Simulation summary

formula	symmetry	case	theory	remark	result	lab value
4H-cadmium iodide	-	-	r2SCAN+D4	-	harmonic mean of the directional hole effective masses 0.744 m₀	-
NaBiF4	R-3m, No. 166	(11-20) slab, 6.2 Å thick layer	SevenNet-0 (machine-learned potential)	-	surface energy per unit area 0.33 J/m^2	-
ordered Si$_{0.5}$Ge$_{2.5}$N$_{4}$	I-4	-	DFT-PBE	-	bulk modulus B 193 GPa	-
zirconium trialuminide (ZrAl$_{3}$)	C2/m	substitutional W on the Zr site, 1 in 8	DFT-PBE	doubtful: it includes the strain energy of another functional's geometry	energy of substitution 2.15 eV	-
KLi4NbO5	P-1	-	MACE-MPA-0 (machine-learned potential)	-	formation enthalpy -2.31 eV/atom	-
Cd$_{3}$S$_{2}$Se	C2	substitutional Bi on the Se site, 1 in 4	DFT-PBE	-	a-axis lattice constant 7.353 angstrom; b 4.065 angstrom; c-axis length 9.956 angstrom; doped-site bond distance d$_{avg}$, averaged over the 6 nearest neighbours 3.228 angstrom; relative change in volume per atom 2.872 %	-
potassium zinc phosphide K$_{4}$ZnP$_{2}$	R-3m	(11-20) surface, 8.4 Å film	DFT-PBE	-	electron affinity 1.79 eV	-
magnesium alanate (MgAl$_{2}$H$_{8}$)	P-3m1	two-dimensional (2D) nanosheet, 3 layers	PBE+D3(BJ)	-	vertical distance between the top and bottom atoms 18.27 angstrom; mean layer spacing 5.739 angstrom	-
alpha-Zr	P63/mmc	(0001) surface, 12.8 Å film	DFT-PBEsol	-	mean NN distance 3.053 angstrom; z$_{max}$ − z$_{min}$ of the slab's atomic positions 10.01 angstrom; separation of the closest pair of atoms 3.021 angstrom	-
PdAuSn$_{2}$ intermetallic	P-3m1	(11-20) surface, 8.3 Å film	DFT-PBE	doubtful	near-Fermi-level density of states (DOS, window half-width ≈ 0.2 eV) 0.499 states/eV per atom	-
Nb	Im-3m	(110) surface, 7.0 Å film	PET-OMat-S (machine-learned potential)	-	surface energy per unit area 2.02 J/m^2	Nb (Im-3m): mean surface energy = 2.1 J/m² (high temperature, near melting point)
lithium vanadium aluminum oxide Li$_{2}$VAlO$_{4}$	Pmmn	-	r2SCAN+D3(BJ)-ATM	-	average electron effective mass 4.90 m₀	-
ReFe$_{3}$ intermetallic	P6$_{3}$/mmc	-	SevenNet-l3i5 (machine-learned potential)	-	formation enthalpy -0.08 eV/atom	-
zincblende aluminum arsenide	-	substitutional Ge on the As site, 1 in 27	r2SCAN+rVV10	doubtful	total spin moment m$_{s}$ of the cell 0.250 μB; highest spin magnetic moment among all atomic sites 0.044 μB	-
L12 Pt$_{3}$Y	-	neutral Pt monovacancy, 32-atom cell, Pt-rich	DFT (LDA)	doubtful: it includes the strain energy of another functional's geometry	energy of formation 1.85 eV	-
ordered BiSb$_{3}$Se$_{0.5}$S$_{2.5}$Te$_{3}$	Pm	-	MACE-MPA-0+D3(BJ) (machine-learned potential)	-	bulk modulus B 36 GPa	-
NiPdGe2	Pmn21	-	DFT-PBE	-	near-Fermi-level density of states (DOS, window half-width ≈ 0.2 eV) 0.281 states/eV per atom	-
L12 InAg$_{3}$	-	-	DFT (LDA)	-	near-Fermi-level density of states (DOS, window half-width ≈ 0.4 eV) 0.313 states/eV per atom	-
TaC	P63/mmc	(11-20) surface, 7.4 Å film	DFT-PBEsol	doubtful: it includes the strain energy of another functional's geometry	surface energy per unit area 2.64 J/m^2	TaC (phase not stated): mean surface energy = 1.29 J/m² (1373 K)
Pt$_{3}$CuAl$_{4}$ intermetallic	R3	substitutional Li on the Cu site, 1 in 4	DFT-PBEsol	-	energy of substitution -0.28 eV	-
(001)-oriented rocksalt zirconium nitride surface	-	4.6 Å film	revPBE	-	near-Fermi-level density of states (DOS, window half-width ≈ 0.2 eV) 0.450 states/eV per atom	-
willemite-II Si3N4	I-43d	Al substituting for Si, 1 in 12	PW91	doubtful: a missing or small moment may come from starting with too little spin, or none	calculated widest gap in the density of states around E$_{F}$ 4.088 eV	undoped Si3N4 (c (cubic), Fd-3m): band gap = 4.8 eV
Ge2CO2	I-4m2	neutral Ge vacancy, 25-atom cell	PBE+D3(BJ)	-	calculated widest gap in the density of states around E$_{F}$ 1.435 eV; calculated gap between the highest occupied and lowest unoccupied levels 0.089 eV	-
Mo$_{2}$Ta$_{2}$CN$_{3}$	P3m1	substitutional Bi on the Mo site (site 1 of 2), 25% Bi	DFT-PBEsol	-	near-Fermi-level density of states (DOS, window half-width ≈ 0.4 eV) 0.370 states/eV per atom	-
molybdenum nickel silicide MoNiSi	F-43m	(110) surface, 4.0 Å film	DFT-PBE	-	near-Fermi-level density of states (DOS, window half-width ≈ 0.2 eV) 0.730 states/eV per atom; highest spin magnetic moment among all atomic sites 0.000 μB	-
WSiC$_{2}$	P3m1	substitutional B on the Si site (site 2 of 2), 1 in 8	DFT (LDA)	-	near-Fermi-level density of states (DOS, window half-width ≈ 0.4 eV) 0.357 states/eV per atom	-
scandium gallium oxide ScGaO$_{3}$	C2/m	-	DFT (LDA)	-	average electron effective mass 0.44 m₀	-
ScAlO3	R3c	-	DFT-PBEsol	doubtful	average electron effective mass 2.75 m₀	-
WO2F2	Cmcm	sheet, 3 layers	DFT (LDA)	-	electron affinity 6.53 eV	-
manganese tin chloride MnSnCl$_{6}$	R3	-	DFT-PBE	-	net magnetic moment μ 0.62 μ_B/atom	-
zirconium germanate (ZrGeO$_{4}$)	I-4m2	(100) surface, 7.7 Å film	DFT-PBE	-	electron affinity 3.88 eV	-
ordered Ga$_{0.8}$Al$_{0.2}$P	Imm2	-	PBE0@PBE	-	calculated electronic band gap 2.92 eV	-